formula, symmetry, system, functional, remark, result
alpha-quartz SiO2, P3221, "C on Si's site next to Ge on Si's site, net spin 1 μB at charge -1 and 0 μB at charge -2", HISS, one charge is never the lowest (negative U); the same atoms are lower as another defect; such values missed their lab check, "PL FWHM (0 K, hole capture, initial charge -2) 0.65 eV"
cubic diamond (C), -, "substitutional Pd (PdC), net spin moment: 2 μB for charge 0, 3 μB for charge -1", DFT-HSE06, the spin is unsure; such values missed their lab check, "0 K emission peak width (FWHM) for capture of a CBM electron by the 0 charge state 0.20 eV; PL FWHM (0 K, hole capture, initial charge -1) 0.22 eV"
monoclinic HfO₂, P2₁/c, "Ca–F complex (Ca_Hf–Fᵢ), N↑ − N↓ equivalent to 1 μB at q = -2 and 0 μB at q = -3, higher-lying local minimum at q = -2", DD-r²SCAN, one charge is never the lowest (negative U); the host also self-traps holes; such values missed their lab check, "PL FWHM (0 K, hole capture, initial charge -3) 0.52 eV"
wurtzite AlN, -, "Al-site Re (ReAl), N↑ − N↓ equivalent to 4 μB at q = 0 and 5 μB at q = -1, higher-lying local minimum at q = 0", HISS, such values missed their lab check, "0 K emission peak width (FWHM) for capture of a CBM electron by the 0 charge state 0.48 eV; PL FWHM (0 K, hole capture, initial charge -1) 0.47 eV"
corundum (Al₂O₃), -, "C–vacancy complex (CO–VO), N↑ − N↓ equivalent to 1 μB at q = -1 and 0 μB at q = -2, higher-lying local minimum at q = -2", DFT-HSE06, such values missed their lab check, "0 K emission peak width (FWHM) for capture of a CBM electron by the -1 charge state 0.69 eV; PL FWHM (0 K, hole capture, initial charge -2) 0.59 eV"
beta-Ga2O3, C2/m, "S on O's site next to a vacancy of Ga, on the Ga site with 4 O neighbours at a mean 1.84 Å and the O site with 3 Ga neighbours at a mean 1.87 Å, net spin 1 μB at charge 0 and 0 μB at charge -1", DD-r²SCAN, the same atoms are lower as another defect; the host also self-traps holes; such values missed their lab check, "PL FWHM (0 K, hole capture, initial charge -1) 0.50 eV"
β-N₄Si₃, -, "Ti–vacancy complex (TiSi–VN), at the N site with 3 Si neighbors (average distance 1.73 Å), spin moment 0 μB in the +3 charge state and 1 μB in the +2 charge state, with the +2 charge state in a metastable structure", DFT-HSE06, it has rearranged away from the named sites; one charge is never the lowest (negative U); such values missed their lab check, 0 K emission peak width (FWHM) for capture of a CBM electron by the +3 charge state 0.53 eV
A-type La₂O₃, -, "La-site Sn (SnLa), N↑ − N↓ equivalent to 0 μB at q = -1 and 1 μB at q = -2, higher-lying local minimum at q = -1", HISS, one charge is never the lowest (negative U); one vibration describes it poorly; the host also self-traps holes; such values missed their lab check, "PL FWHM (0 K, hole capture, initial charge -2) 0.40 eV"